Computed values

Task: estimate the r²SCAN+rVV10 result for wurtzite GaN with Nd on 33.3% of the cation sites (stress-free, one quasi-random Ga32Nd16N48 cell) (remark: this method missed its lab check).
Answer: εxx^∞ (x ⊥ c) 6.65 and electronic dielectric constant along [0001] 6.62